According to HSE06 on r2SCAN geometries, a Ga atom (bonded to 5 O; 3.09 Å from the defect) at an O vacancy (charge 0; the missing O was bonded to 1 In, 1 Ga and 1 Zn; nearest metals Ga at 1.4 Å, Zn at 1.6 Å, In at 2.4 Å, Ga at 3.1 Å and In at 3.4 Å) in amorphous multicomponent oxide with In, Ga and Zn cations in a mole ratio of 1:3:2 (remark: such values missed their lab check; a learned potential made the glass) has a C_Q(⁷¹Ga) of -12.8 MHz.
At the r2SCAN-D4//ωB97X-D3(BJ) level, the gas-phase dissociation WO2Br2 → WOBr2 + O (remark: not checked against measurements; a ground state's spin is unsure) shows a bond dissociation energy D_0 of 7.30 eV.
According to PBEsol ΔSCF on r2SCAN geometries, the P–H complex (P_{Si}–H_{i}) in sinoite (N2OSi2) (charge 0, atom: N with 1 P at 1.69 Å and 2 Si at 1.73 to 1.76 Å, 1.7 Å from the defect) (remark: such values missed their lab check) has a N 1s BE shift vs. pristine crystal of 0.25 eV.
According to r2SCAN molecular dynamics, the recoil ejection of CuCl from the surface of (111)-oriented copper with 4.6 × 10¹⁴ chlorine atoms/cm² added to its bare surface (kick along the outward normal to the group CuCl as a whole with ligands that it shared with its neighbours, which has 9 Cu-Cu and 2 Cl-Cu bonds to the surface and whose Cu lies 1.82 Å below the highest atom, 0.66 nm² cell at 0 K, one trajectory after a recoil of 5.135 eV) has a greatest atomic displacement in the substrate at the instant the recoiling CuCl escapes of 0.19 Å.
At the r2SCAN+rVV10 level, a W atom (in F5W; bonded to 5 F, and to Si of the surface) of reacted WF6 (split into F5W (on Si) and F (on Si)) on bare NiSi(010), in the setting Pnma, whose b is the shortest axis (coverage 0.89 per nm²) (remark: the thin slab distorts; the surface is metastable, as it has a lower form; other products may be lower) shows a shortest W–F bond length of 1.85 Å, a largest bond length d(W–F) of 2.18 Å, a length of the W-Si bond to the substrate of 2.52 Å and a height along the surface normal, measured from the adsorbate-free slab's topmost heavy atom of 2.0 Å.
At the ωB97M-V/SMD//B3LYP-D4 level, the aqueous cleavage of the Si-F bond of Si(OSiH3)3-F (a cluster model of fluorinated SiO2) by water (helped by F⁻) (3 further explicit waters, etchant at 1 mol/L, associative path) (remark: this method missed its lab check; the change with temperature is unreliable) shows an activation free energy at 80 °C (largest rise from the reactants or any earlier minimum, on or off the pathway) of 64.8 kJ mol⁻¹ and a log10 of the Eyring rate constant per bond (s⁻¹) at 80 °C and 1 M etchant of 3.3.
At the PBE0-D3(BJ) level, the gas-phase reaction TaF4(NiPr2) → TaHF4 + iPrN=CMe2 shows a size of the imaginary frequency along the reaction coordinate at the transition state of 221 cm⁻¹, a breaking C-H bond length in the transition state of 1.913 Å, a breaking Ta-N bond length in the transition state of 2.248 Å and a d(Ta-H) of the forming bond in the transition state of 1.834 Å.
At the transition-state theory on optB88-vdW//r2SCAN+rVV10 level, the reaction [C5H7O2]* + Mo(NMe2)4 → NMe2* + [C5H7O2]Mo(NMe2)3* (Mo(NMe2)4 = tetrakis(dimethylamido)molybdenum) at a full inhibitor layer of acetylacetone (enol) (bound by Hacac → C5H7O2* + ½ H2; 3.3 per nm²), less one molecule per cell, on bare Mo(110) (1.54 nm² cell, gas at 10 Pa) (remark: not checked against measurements; an unconfirmed saddle; the reference layer relaxed to a lower form; with estimated vibrations) shows a log10 of the rate constant from the adsorbed state in s⁻¹ at 250 °C of -24.7.
According to RPBE//r2SCAN+rVV10, the reaction Co* + 2 HCl(g) + 2 CO(g) → CoCl2(CO)2(g) + H2(g) at the added Co atom (originally bonded to 3 Co) on Co(0001) with an adatom (1.31 nm² cell) (remark: not checked against measurements; another spin state is close in energy) has an overall reaction energy, normalised to the number of atoms removed of -1.60 eV.
At the LAK on r2SCAN geometries level, an In atom (neighbours O at 2.15, 2.18, 2.21, 2.25, 2.25 and 2.25 Å; nearest metal Zn at 2.98 Å; 3.53 Å from the defect) at an O vacancy (charge +1; the missing O was bonded to 2 In and 2 Zn; nearest metals In at 1.8 Å, Zn at 2.0 Å, In at 2.6 Å, Zn at 3.0 Å and Zn at 3.0 Å) in indium zinc oxide (amorphous, 1 In per 2 Zn) (remark: a learned potential made the glass; this form is never the stable one in HSE06) shows an atomic s spin population ρs in the PAW sphere of -0.002 electrons, a p component of the local spin magnetization in the PAW sphere of -0.002 electrons and a d contribution to the atomic spin moment inside the PAW sphere of -0.001 electrons.
At the PBEsol ΔSCF on r2SCAN+rVV10 geometries level, a C atom (bonded to H, N and C; one of 2 alike) of intact adsorbed pyridine on (2×2)-O/Ru(0001) (0.25 ML, hcp hollow) (coverage 0.99 per nm²) (remark: not checked against measurements) shows a core-level C 1s binding-energy shift (relative to C bonded to H, N and C in gaseous pyridine, after adding the adsorbate-free surface's work function) of -1.10 eV.
At the HSE06 level, Sn_In + H near the interface of amorphous HfO2 on amorphous In3GaZn2O8 (1.5 Å into the amorphous In3GaZn2O8 from interface 1) (remark: one site in one model) shows a total spin moment in charge state 0 of 0.00 Bohr magnetons.
At the scalar-relativistic r2SCAN level, the germanium–thallium neutral-atom pair in isolation (lowest electronic state found, the interaction energy over the bare nuclei's repulsion) (remark: not checked against measurements; lacks spin-orbit coupling, which matters here) shows a ratio of the interatomic potential to the unscreened nuclear Coulomb repulsion at 1.1 Å of 0.00400, a ratio of the interatomic potential to the unscreened nuclear Coulomb repulsion at 1.2 Å of 0.00275, a ratio of the interatomic potential to the unscreened nuclear Coulomb repulsion at 1.3 Å of 0.00189, a ratio of the interatomic potential to the unscreened nuclear Coulomb repulsion at 1.4 Å of 0.00130, a ratio of the interatomic potential to the unscreened nuclear Coulomb repulsion at 1.5 Å of 0.000881 and a ratio of the interatomic potential to the unscreened nuclear Coulomb repulsion at 1.6 Å of 0.000587.
At the PBEsol level, the band of the bend of NH bonded to Hf and Si (one mode per cell) at the reacting site after the step N-H* + Hf(NEtMe)4 → N-Hf(NEtMe)3* + HNEtMe on α-cristobalite SiO2(101) slab bearing 4.9 NH2 per square nanometer of surface (1.6 nm² cell) (remark: not checked against measurements; one of several forms of this termination; the product may have lower forms; rough, from few k-points) shows an in-plane IR intensity per cell (x + y) of 160 km/mol.
According to HSE06 on r2SCAN geometries, an O atom (bonded to 1 In and 2 Ga; 3.89 Å from the defect) at interstitial H (charge +1; as a hydroxyl; nearest metals Zn at 2.3 Å, Ga at 2.4 Å, Zn at 2.8 Å, In at 3.0 Å and Ga at 3.1 Å) in amorphous InGaZnO4 (a-InGaZnO4) (remark: such values missed their lab check; a learned potential made the glass; the structure isn't a minimum in HSE06; includes a lasting rearrangement of the glass) has a nuclear quadrupole coupling constant C_Q of ¹⁷O of 6.15 MHz.
According to r2SCAN+rVV10, acetylacetone (enol) adsorbed on β-Si3N4(0001) with 6.0 F and 6.0 NH per nm² (coverage 0.67 per nm², intact) (remark: not checked against measurements) has an electronic adsorption energy ΔE_ads, exothermic negative of -0.62 eV.
According to PBE0-D3(BJ) on r2SCAN+rVV10 geometries, the reaction Al-O + HF → Al-F + H-O of one molecule with one Al-O bond in amorphous Al2SiO5 (at one 1.75 Å bond picked as typical, with the attacked Al bonded to 4 O, and the leaving O to 3 Al at angles of 93° and 146° to the bond) (remark: a learned potential made the glass) has a computed Γ-point band gap of the cell before the molecule is introduced of 6.51 eV, a computed zone-center band gap of the supercell with the intact molecule next to the reaction site of 6.57 eV and a computed Γ-point electronic gap of the cell in the reaction's final state of 6.59 eV.
At the CCSD(T)//ωB97X-D3(BJ) level, the gas-phase dissociative electron attachment e⁻ + CuCl(SMe2) → Cu(SMe2)⁻ (as loosely held pieces) + Cl (remark: not checked against measurements; a ground state's spin is unsure) shows a thermochemical threshold at 0 K of 4.14 eV.
At the ωB97M-V//r2SCAN+rVV10 level, HfCl4 adsorbed on a full inhibitor layer of methanesulfonic acid (bound by MeSO3H + OH* → CH3SO3* + H2O; 4.2 per nm²), less one molecule per cell, on amorphous HfO2 with 6.7 OH/nm² (1.19 nm² cell) (remark: not checked against measurements; includes a rearrangement of the surface; one patch of a glass that a learned potential made; the reference layer relaxed to a lower form) shows a molecular adsorption energy, E(surface + molecule) − E(surface) − E(molecule) of -1.39 eV.
According to LDA, (Zn, Si)-codoped w-Al0.67Sc0.33N with Zn on 2.08% and Si on 2.08% of cation sites (stress-free, one quasi-random Al30Sc16SiZnN48 cell) has a low-frequency dielectric constant for E ⊥ c, clamped cell of 9.86 and a static dielectric constant along c at fixed strain of 14.08.
According to PBE0-D3(BJ), the gas-phase reaction PBr3 → PBr2 + Br has a bond dissociation enthalpy, ΔH_298 of 249.3 kJ mol⁻¹ and a ΔS_rxn at 298 K and 1 bar of 139 J/(mol K).
At the ωB97M-V//ωB97X-D3(BJ) level, gaseous GeH2(NMe3) (name: dihydrido(trimethylamine)germanium) (remark: not checked against measurements) shows an ionization energy without geometry relaxation of 7.57 eV, an IE_ad of 6.97 eV, an AEA (anion consists of loosely bound fragments) of 0.05 eV and an E(neutral) − E(anion) at the optimised anion geometry (weakly bound fragments) of 1.19 eV.
According to PBEsol, the (112) surface of CoSi2 (fluorite structure, unreconstructed, terrace ending in a whole Si-Co-Si layer, vicinal to (111), second lowest-energy edge termination in PBEsol at midway chemical potentials, whose least coordinated atom is Si with 5 neighbours, stoichiometric) (remark: not checked against measurements) has a vacuum work function of 4.89 eV.
According to transition-state theory on HSE06-D3(BJ)//r2SCAN+rVV10, the ligand transfer F* + AlCl(CH3)2 → CH3* + AlFCl(CH3), which hands CH3 to a top Al atom (originally bonded to 5 F) on α-AlF3(01-12) at its fivefold-coordinated site (1.92 nm² cell) (remark: r2SCAN+rVV10 missed its lab check on barriers; a higher saddle may lie on the way; the products lie above the transition state; the saddle may be that of another motion) has a common logarithm of the elementary-step rate constant in s⁻¹ at 150 °C, referenced to the adsorbed state of 2.1, a common logarithm of the elementary-step rate constant in s⁻¹ at 250 °C, referenced to the adsorbed state of 3.9 and a common logarithm of the elementary-step rate constant in s⁻¹ at 350 °C, referenced to the adsorbed state of 5.0.
At the PBEsol + transition-state theory with r2SCAN vibrations level, the Al adatom on Al-terminated L12 Al3Zr(110) (ideal cut, lowest-energy termination) (remark: the same calculation in r2SCAN missed its lab check on pure metals' adatoms) shows a log10 of the defect diffusion coefficient along [001] in cm²/s at 300 °C of -9.0, a log₁₀ δD (surface mass transport, cm³/s, 100 °C, along [001], stoichiometric) of -26.4, a log₁₀ δD (surface mass transport, cm³/s, 300 °C, along [001], stoichiometric) of -20.6 and a log₁₀ δD (surface mass transport, cm³/s, 400 °C, along [001], stoichiometric) of -19.0.
At the HSE06 on r2SCAN geometries level, an H atom (neighbours Ga at 1.70 Å (which has 3 O), Ga at 1.70 Å (3 O); nearest O at 2.69 and 2.73 Å) at an O vacancy holding one H (charge +1; as H on metal; the missing O was bonded to 1 In and 2 Ga; nearest metals Ga at 1.7 Å, Ga at 1.9 Å, In at 2.2 Å, Ga at 3.4 Å and In at 3.4 Å) in amorphous multicomponent oxide with In, Ga and Zn cations in a mole ratio of 1:4:1 (remark: such values missed their lab check, which had only other elements; a learned potential made the glass) shows a ²H QCC (C_Q) of 0.079 MHz and an EFG asymmetry parameter η of 0.20.
According to ωB97M-V/C-PCM//B3LYP-D4, the aqueous cleavage of the Si-O bond of Si(C3H7)(OH)2-OSiH3 (a cluster model of a low-k film or a silane's monolayer) by water (helped by H3PO4) (3 further explicit waters, etchant at 1 mol/L, associative path) (remark: this method missed its lab check) has a Gibbs free energy of the reactant complex relative to the separated reactants at 25 °C of 34.7 kJ mol⁻¹, a Gibbs free energy of the first transition state (Si-O bond formation) relative to the separated reactants at 25 °C of 88.6 kJ mol⁻¹, a ΔGIM relative to the sum of the isolated reactants (adduct intermediate, T = 25 °C) of 82.1 kJ mol⁻¹, a G(TS2) − ΣG(isolated reactants) for Si–O bond breaking with 2 H transfers at 25 °C of 93.7 kJ mol⁻¹ and a Gibbs free energy of the product complex relative to the separated reactants at 25 °C of 56.8 kJ mol⁻¹.
At the ωB97M-V//r2SCAN+rVV10 level, HfCl4 on clean In0.5Ga0.5As(110) (coverage 0.69 per nm², intact) (remark: the same calculation in r2SCAN+rVV10 missed its lab check; the alloy is an ordered stand-in) shows an electronic adsorption energy ΔE_ads, exothermic negative of -1.36 eV.
According to r2SCAN, the coherent twin interface on the (10-12) plane in hexagonal Zn (P6_3/mmc, No. 194) (remark: rough) has an excess volume per unit fault area, ΔV/A of -0.07 Å.
At the PBE0-D3(BJ)//ωB97X-D3(BJ) level, dissociative electron attachment to gas-phase CrO2H2 yielding H⁻ and CrO2H (remark: not checked against measurements; the double hybrid and the other functionals disagree) shows a thermochemical threshold at 0 K of 1.42 eV.
At the HSE06 on r2SCAN+rVV10 geometries level, (Zn, Ti)-codoped w-AlN with Zn on 8.33% and Ti on 8.33% of cation sites ((0001) film at -1% biaxial strain, one quasi-random Al40Zn4Ti4N48 cell) (remark: this method missed its lab check) shows a computed VBM–CBM gap (counting any defect levels) of 3.01 eV.
According to HSE06, a substitutional Sr impurity at the Si site in 4H-CSi (4H polytype, quasi-cubic (k) Si site, charge -2) (remark: from a small supercell, whose images affect the defect strongly) has an on-site spring constant k_min of strontium in the most compliant direction of 17.9 eV/Å², an intermediate principal on-site spring constant k_mid of strontium of 17.9 eV/Å² and an on-site spring constant k_max of strontium in the direction of greatest stiffness of 18.1 eV/Å².